Computed values

crystal & space group & theory & result \\
\hline
Y₃RhAu & P2₁/c, #14 & DFT-r2SCAN & average volume per atom 25.3 A^3/atom \\
C₁₁H₁₀Cl₂N₄OZn & Fdd2, #43 & r²SCAN + SOC & valence-band spin splitting 0.00 meV; conduction-electron spin splitting 0.00 meV \\
C₈H₉CuN₅O₃S & P-1, #2 & r²SCAN+rVV10 & mean Bader effective charge QB of Cu 1.00 e; mean Bader effective charge QB of C 0.38 e; mean Bader effective charge QB of O -0.56 e; mean Bader effective charge QB of N -0.66 e; mean Bader effective charge QB of H 0.13 e; mean Bader effective charge QB of S -0.24 e \\
Sc₃Cu₂ & P4/mbm, #127 & DFT-r2SCAN & imaginary part of the interband dielectric function at 3 eV 7.7; imaginary part of the interband dielectric function at 5 eV 5.1 \\
CaAgSn & P-6m2, #187 & DFT-r2SCAN & imaginary part of the interband dielectric function at 0.5 eV 22; imaginary part of the interband dielectric function at 0.75 eV 15; imaginary part of the interband dielectric function at 1 eV 9.4; imaginary part of the interband dielectric function at 1.25 eV 16; imaginary part of the interband dielectric function at 1.5 eV 30; imaginary part of the interband dielectric function at 2 eV 23 \\
AgGaAl & I4mm, #107 & DFT-r2SCAN & imaginary part of the interband dielectric function at 3 eV 10; imaginary part of the interband dielectric function at 5 eV 2.2 \\
CuRhTe4 & P2/m & r²SCAN+rVV10 & C46 3.5 GPa \\
BaSr2CaTe4 & P2/m & r²SCAN+rVV10 & computed Eg (direct) 1.95 eV; computed band gap with SOC 1.68 eV \\
C5H9AuBr3N & Pnma & r²SCAN+rVV10 & mean atoms-in-molecules (AIM) basin volume for N 16.5 Å^3; mean atoms-in-molecules (AIM) basin volume for H 7.2 Å^3; mean atoms-in-molecules (AIM) basin volume for Au 20.7 Å^3; mean atoms-in-molecules (AIM) basin volume for C 9.3 Å^3; mean atoms-in-molecules (AIM) basin volume for Br 37.5 Å^3 \\
Ca₂Al₂Se₅ & P-3m1, #164 & r²SCAN+rVV10 & density of states effective mass for electrons 0.25 m_0; effective DOS Nc (T = 300 K) 3.1e+18 cm^-3; splitting between the lowest and second-lowest conduction bands 0.26 eV; effective mass of holes 1.1 m_0; effective hole mass for density of states calculations 2.3 m_0; Nv at 300 K 8.9e+19 cm^-3 \\
Ni3Cu2 & R-3m & DFT-r2SCAN & largest sphere-integrated spin magnetic moment 0.80 μB \\
Cs₃GaO₃ & C2/m, #12 & DFT-r2SCAN & computed Eg (direct) 3.45 eV \\